First-principles data

Compound & Symmetry & Theory & Result \\
\hline
Al72La23Pt & P-6m2, #187 & r2SCAN & magnetization M 0.00 μ_B/atom \\
Co2O8RaV2 & I4_1/acd, #142 & r2SCAN+U & calculated direct band gap 2.91 eV \\
T2-phase B2GeTa5 & - & r2SCAN & volume 14.2 Å3/atom \\
Ga2Ta & Cmcm, #63 & r2SCAN & ρ 11.08 g/cm^3; energy relative to competing phases 23 meV/atom; cohesive energy E_c 4.78 eV atom⁻¹; D(E_F) 0.32 per eV per atom \\
GeHf3 & P4_2/n, #86 & PBEsol & formation enthalpy -0.52 eV atom⁻¹ \\
MgAl2Se4 & R-3m & r2SCAN & ρ 3.79 g/cm^3; energy relative to competing phases 29 meV/atom; cohesive energy E_c 3.85 eV atom⁻¹ \\
gamma-AlLiO2 (100) & - & r2SCAN & specific surface energy 1.53 J/m2 \\
Ga2GeN4Zn & Pmn2_1, #31 & the study of doping limits (r2SCAN, against HSE06's band edges) & p-type pinning level E_pin − E_VBM 1.79 eV; n-type dopability limit below the conduction-band minimum (CBM) 0.46 eV \\
Zr6Sb2N & C2/m & r2SCAN & degree of elongation of the equilibrium particle shape 1.12; Wulff shape flatness 1.02; percentage of total facet area from the dominant form in the equilibrium morphology 19 %; mean specific surface energy of the Wulff polyhedron 1.559 J/m2; formation energy of a 5 nm nanoparticle -0.662 eV atom⁻¹; sphericity of the Wulff shape 0.95 \\
K3Au3Tl2 & Cmcm & r2SCAN & G 9 GPa; Young's modulus (Y) 25 GPa \\
Si2Ta3Ti (110) & Fmm2, #42 & r2SCAN & WF 3.98 eV \\
sphalerite (SZn) & - & the study of doping limits (r2SCAN, against HSE06's band edges) & n-type dopability limit below the conduction-band minimum (CBM) 0.117 eV; p-type pinning level E_pin − E_VBM -0.36 eV \\